DFT results

According to PBEsol, Fe₂Co₃ [#12] has a DOS within ~0.2 eV of E_F of 1.022 states/eV per atom, a spin polarization near the Fermi level of -42.10 % and a maximum site-projected spin moment of 2.446 μ_B.
At the PBEsol level, Fe substituting for Co in PtCoO2 [R-3m] (1 in 7) shows a cell length a of 2.805 angstrom, a lattice parameter c of 17.79 angstrom, an average nearest-neighbor distance at the 6-coordinate dopant site of 1.894 angstrom and a volume change per atom of 0.135 %.
At the r2SCAN level, a (100)-oriented surface of ordered InP₀.₈As₀.₂ [#44] (4.2 Å thin film) shows an ionisation energy of 5.6 eV.
At the r2SCAN level, a two-dimensional (2D) nanosheet of ordered BiBr₀.₅Cl₂.₅ shows a ⟨d_NN⟩ of 2.746 angstrom, a height difference Δz between the highest and lowest atoms of 3.259 angstrom, a cell length a of 6.995 angstrom, a lattice constant b of 12.35 angstrom, a Br–neighbour distance averaged over the 2 closest atoms of 2.876 angstrom and a Cl–neighbour distance averaged over the 2 closest atoms of 2.736 angstrom.
At the PBE level, the (11-20) surface of InGaAl3As5 [R3m] (8.2 Å film) shows an EA of 4.0 eV.
According to PBEsol, a two-dimensional (2D) nanosheet of GeBiSbTe₄ [#160] (1L) has an EA of 4.3 eV.
According to r2SCAN+D3(BJ), a (0001) film of Al2O3 (about 9 Å thick, with Ga for the outermost Al) has an ionisation energy of 6.7 eV.
According to LDA, the (100) surface of AlSb [I-4m2] (13.7 Å film) has a work function of 4.3 eV. Experiment gives AlSb (zincblende, F-43m) a work function of 4.86 eV.
According to PBE, a (11-20)-oriented surface of AlVC₂ [#160] (4.9 Å thin film) (remark: doubtful: it includes the strain energy of another functional's geometry) has a surface energy γ of 2.1 J m⁻².
According to PBEsol, MgAl₄ [#2] (remark: without LO-TO splitting) has an ω_max(Γ) of 305 cm^-1.
At the HSE06 level, a sheet of WSSe [P-3m1] (2 layers) shows an ionisation energy of 6.0 eV.
According to PBEsol, Zn3SeTe2 [C222] has a V/N of 26 A^3/atom.
At the LDA level, a two-dimensional (2D) nanosheet of PdTiMoSe₆ [#8] (2-layer) (remark: doubtful) shows a work function of 5.5 eV.
According to r2SCAN, a (100)-oriented surface of SnPbSeTe [#129] (6.6 Å thin film) has an EA of 4.0 eV.
At the LDA level, a slab model of the (11-20) surface of lithium metal (~8 Å thick, outermost Li replaced by Y) shows a DOS within ~0.2 eV of E_F of 1.519 states/eV per atom.
According to r2SCAN, Hf₂ZrC₃ [#164] has a DOS within ~0.2 eV of E_F of 0.123 states/eV per atom.